With r2SCAN on r2SCAN+rVV10 geometries, we obtain for the reaction Hf-O + HBr → Hf-Br + H-O of one molecule with one Hf-O bond in Hf2Si2O5N2 with an amorphous structure (single typical site: bond length 1.97 Å, Hf under attack with 4 O and 2 N neighbors, departing O with 2 Hf neighbors and a bond angle of 132°) (remark: the same calculation in r2SCAN+rVV10 missed its lab check on reaction energies; a learned potential made the glass; other bonds change too; the search is unsure in glasses with a metal; the molecule falls apart with no barrier; the attacked bond doesn't fully break) a reaction energy relative to the gas-phase molecule and the pristine glass (negative = exothermic) of 1.35 eV.

Calculations on a free-standing (011) film of 8 cation layers cut from polar orthorhombic (Pca21) ZrO2 (polar axis c, with 1 HCl taken up on each face per 38 Å² cell) with LDA on r2SCAN+rVV10 geometries (remark: not checked against measurements; includes the effect of the field from its faces' net charge; the bare film is only metastable; it may have no barrier to the lower form; only metastable) yield an average adsorption energy E_ads per HCl molecule, referenced to the clean slab (negative if favourable) of -2.405 eV.